Calculated properties

Crystal	Space group	Case	Functional	Remark	Result
Mn5Nb6Ru (001)	Immm	film thickness 12.9 Å	DFT-r2SCAN	-	N(E) within ~0.2 eV of EF 0.624 states/eV per atom
AlCu8	-	(100)-cut slab, ~8 Å slab cut parallel to {110} of the cubic parent structure, with Ag occupying the outermost Cu sites	HSEsol	doubtful	N(E) within ~0.2 eV of EF 0.250 states/eV per atom
AuMgPtSc (110)	F-43m	film thickness 4.6 Å	DFT-r2SCAN	doubtful	N(E) within ~0.2 eV of EF 0.629 states/eV per atom
AgW (001)	Cmme	film thickness 9.3 Å	OFR2	-	N(E) within ~0.2 eV of EF 0.595 states/eV per atom
LaYNiCu	Amm2	-	DFT-PBEsol	-	N(E) within ~0.2 eV of EF 0.847 states/eV per atom; modulus of rigidity (Hill average) 19.36 GPa; modulus of elasticity (Hill average) 52.84 GPa; Poisson's ratio (Voigt–Reuss–Hill average) 0.365; isotropic aggregate VP 3.661 km s⁻¹; aggregate shear-wave velocity VS 1.689 km s⁻¹
AgIn2Sc3	P4/mmm	-	DFT-r2SCAN	-	N(E) within ~0.2 eV of EF 0.715 states/eV per atom
NiScSn (110)	F-43m	film thickness 4.3 Å	DFT-PBEsol	-	N(E) within ~0.2 eV of EF 1.125 states/eV per atom
PdAu3Cu2In3	P-62m	(10-10) surface, 6.6 Å film	BLYP	-	N(E) within ~0.2 eV of EF 0.420 states/eV per atom